[HSEsol] AsGaInSb [No. 160]: computed band gap = 0.41 eV
[PBE] CdIn4O8Zn [No. 216], neutral O self-interstitial (O_i), 28-atom host supercell, chemical potentials taken from the elemental phases (remark: doubtful: it includes the strain energy of another functional's geometry): formation energy = 1.86 eV
[PBE+D3(BJ)] SSe3TaW [No. 156], neutral Ta vacancy (VTa), 24-atom host supercell, chemical potentials taken from the elemental phases: formation energy = 4.51 eV
[r2SCAN] AsO5Ta [No. 129] (remark: doubtful: it includes the strain energy of another functional's geometry): formation energy = -2.22 eV per atom
[PBE] matlockite-type BaFI [P4/nmm], (100) surface, 9.2 Å film: surface energy = 0.35 J/m²
[PET-OMat-S (machine-learned potential)] Al8Ti3 [No. 12]: formation energy = -0.34 eV per atom
[PBEsol] MoW [No. 74], (010) face, 6.7 Å thick film: mean distance to the nearest neighbour = 2.658 Å, distance between the film's outermost nuclei = 4.302 Å, shortest distance between two atoms = 2.654 Å
[PBE] MoNW [No. 119], (100) face, 6.3 Å thick film: work function = 3.98 eV
[PBEsol] o-HfO2 [No. 29], (100) face, 7.8 Å thick film: ionization potential = 7.24 eV
[PBEsol] AlAs6Ga5 [No. 156], neutral As-on-Ga antisite (AsGa) (site 4 of 5), calculated in a cell of 36 atoms: mean outward shift of the defect site's first shell of neighbours = 0.118 Å, largest shift of a host atom = 0.135 Å
[PBE] Al5As3InP3 [No. 1] (remark: doubtful: it includes the strain energy of another functional's geometry): energy of mixing from Al5InP6 and Al5InAs6 in the Cm structure = 3.363 meV/atom
[r2SCAN] SeTe4Zn5 [No. 160], (11-20) face, 4.2 Å thick film: mean distance to the nearest neighbour = 2.511 Å, distance between the film's outermost nuclei = 2.675 Å, shortest distance between two atoms = 2.376 Å
[optB88-vdW] ZrNI [R-3m], sheet, 1 layer: computed band gap = 0.76 eV
[MACE-MPA-0 (machine-learned potential)] Cd2S3Se3Zn4 [No. 8]: elastic Debye temperature = 249.7 K
[r2SCAN] As2Ga4In3P5 [No. 8], Si substitutional on As (SiAs) (next to 3 Ga and 1 In), sublattice concentration 1/4: substitution energy = 1.76 eV
[PBEsol] Sc3In2N5 [Immm], (010) surface, 6.8 Å film: surface energy = 1.11 J/m²